* FeCo$_3$Sc$_2$ (space group P6$_3$/mmc): DFT-PBEsol volume 13 Å³ per atom
* Al2SnTe (space group I-42d), on the lattice of Al2SnSe: DFT-r2SCAN bulk modulus 77 GPa
* SnCd$_2$PbS$_4$ (space group Pmmm): DFT-PBEsol volume 22 Å³ per atom
* Ba3SrAu2O (space group C2/m), -1% uniaxial strain along [010]: DFT-PBEsol (remark: doubtful: it relaxed to a cell whose proportions differ from the given one's by over 8%) volume 31 Å³ per atom
* Sr2ZrO2Se2 (space group I4/mmm), on the lattice of Sr2ZrO2S2: DFT-HSE06 onset of strong absorption (10 per μm) 3.478 eV, reflectance at 589 nm 17.70 %, refractive index at 589 nm 2.452, extinction coefficient at 589 nm 0.000, refractive index at 193 nm 2.870, extinction coefficient at 193 nm 0.986
* Ti4Nb5 (space group P-3m1): DFT-r2SCAN volume 18 Å³ per atom
* Cu2Ga2SSe3 (space group P1): PET-OMat-S+D3(BJ) (machine-learned potential) (remark: without LO-TO splitting) highest zone-center phonon frequency 329 cm⁻¹
* CV$_2$ (space group P-3m1), -2% isotropic strain within the (11-20) plane: GFN1-xTB (tight binding) energy relative to the unstrained cell 2.839 meV/atom, mean in-plane stress, positive in tension -5.101 GPa
* Co$_6$Nb$_6$Ta (space group R-3m), +0.75% isotropic strain within the (10-10) plane: SevenNet-l3i5 (machine-learned potential) volume 15 Å³ per atom
* Co$_3$W (space group P4/mmm): MGGAC net magnetic moment 1.1 μB per atom
* Pt$_3$MnO$_6$ (space group Cmmm): DFT-HSE06 (remark: not the ground state) largest spin moment on one atom 4.487 μB
* Mg2ZrHfN4 (space group P2/m): PBE0 theoretical band gap 2.8 eV
* CuSrBaAsO (space group Cm): r2SCAN+D4 mean electron effective mass 0.89 electron masses
* BaNi2Ga (space group P63/mmc): PET-OMat-S (machine-learned potential) shear modulus (Hill average) 23.06 GPa, Young's modulus (Hill average) 61.25 GPa, elastic constant C11 131.6 GPa, elastic constant C12 63.17 GPa, elastic constant C13 20.95 GPa, elastic constant C33 87.04 GPa
* BiAu$_4$Ca$_2$Ba$_2$Sb$_3$ (space group Cm): DFT-PBEsol formation energy -0.9 eV per atom
* SnTe (tin monotelluride) (space group P6$_3$/mmc), initially NiAs-type: DFT (LDA) density of states within about 0.2 eV of the Fermi level 0.174 states/eV per atom, mean Fermi velocity 5.824 10⁵ m/s
* TiHfS$_2$Se$_2$ (space group P-3m1): DFT (LDA) (remark: doubtful: it includes the strain energy of another functional's geometry) formation energy -1.3 eV per atom
* Sr2Ca2Sb2Se (space group I4/mmm), on the lattice of Ba2Ca2Sb2Se: DFT-PBEsol mean electron effective mass 0.27 electron masses
* PbS3 (space group P21/m), at 3 GPa: DFT-HSE06 (remark: doubtful) theoretical smallest direct gap 0.293 eV
* Cd$_3$S$_2$Te (space group Cm): DFT-HSE06 volume 29 Å³ per atom
* Ba$_2$Si$_3$Ge (space group Imm2): DFT-PBEsol theoretical band gap 0.0 eV
* MoPt2 (space group Immm): DFT-PBEsol density of states within about 0.2 eV of the Fermi level 0.603 states/eV per atom, mean Fermi velocity 5.402 10⁵ m/s
* Cu$_3$Pd$_5$ (space group I4mm), constrained to the Ag$_5$Cu$_3$ lattice: DFT-r2SCAN bulk modulus 98 GPa
* TcNa$_2$F$_6$ (space group P-3m1): DFT-PBEsol (remark: doubtful: the average over energy may be far from the value at the Fermi level itself, and can even change the other way) density of states within about 0.2 eV of the Fermi level 1.600 states/eV per atom
* Pb3HgSSe3 (space group Pm): M06-HF theoretical smallest direct gap 6.304 eV, median energy of the optical transitions 9.086 eV
* Zn$_6$STe$_5$ (space group P3m1), +3% isotropic strain within the (10-10) plane: DFT-HSE06 volume 28 Å³ per atom
* Ti6IrBi (space group Pm-3): DFT-r2SCAN density of states within about 0.2 eV of the Fermi level 1.003 states/eV per atom
* LaNa$_3$As$_2$ (space group P-3m1): DFT-r2SCAN theoretical band gap 1.3 eV
* IrBa$_2$O$_6$ (space group Fm-3m), (110) biaxial strain, ε$_∥$ = +4.5%, ε$_⊥$ = 0: vdW-DF2 density of states within about 0.2 eV of the Fermi level 0.709 states/eV per atom
* FeSc$_2$CaO$_6$ (space group R-3): DFT-HSE06 formation energy -2.7 eV per atom
* D022 Pd$_3$Nb (space group I4/mmm), under 8 GPa pressure: DFT-PBEsol density of states within about 0.2 eV of the Fermi level 0.449 states/eV per atom, mean Fermi velocity 4.703 10⁵ m/s
* CoUP$_2$ (space group P4/nmm): DFT-HSE06 (remark: doubtful) volume 16 Å³ per atom